{"compound": "MnFe6Al3", "space_group": "P21/m", "method": "DFT (r2SCAN)", "net moment [μB/atom]": 1.78}
{"compound": "CoWO3(SeO4)", "space_group": "Pmmn, #59", "method": "r²SCAN+U+rVV10", "net moment [μB/atom]": 0.00}
{"compound": "TaNbSi2N6", "space_group": "P3m1, #156", "method": "DFT (r2SCAN)", "net moment [μB/atom]": 0.00}
{"compound": "Mo3O4F4", "space_group": "P3m1, #156", "method": "r²SCAN+rVV10", "net moment [μB/atom]": 0.00}
{"compound": "ZrAg4As3", "space_group": "Cm, #8", "method": "r²SCAN+rVV10", "net moment [μB/atom]": 0.00}
{"compound": "NaSr2AsI2", "space_group": "P-3m1, #164", "method": "DFT (r2SCAN)", "net moment [μB/atom]": 0.00}
{"compound": "Ta2Au2Ge", "space_group": "P4/mbm, #127", "method": "DFT (r2SCAN)", "remark": "the magnetic order is undecided", "net moment [μB/atom]": 0.00}
{"compound": "CsAgF6", "space_group": "R-3, #148", "method": "DFT (r2SCAN)", "net moment [μB/atom]": 0.00}
{"compound": "Nb5V2N8", "space_group": "Cmcm, #63", "method": "DFT (r2SCAN)", "remark": "the magnetic order is undecided", "net moment [μB/atom]": 0.21}
{"compound": "GeNbO", "space_group": "Amm2", "method": "DFT (r2SCAN)", "remark": "the magnetic order is undecided", "net moment [μB/atom]": 0.01}
{"compound": "SnIrS4", "space_group": "C2/m", "method": "r²SCAN+rVV10", "net moment [μB/atom]": 0.00}
{"compound": "AlMo3O6", "space_group": "P-1", "method": "DFT (r2SCAN)", "net moment [μB/atom]": 0.00}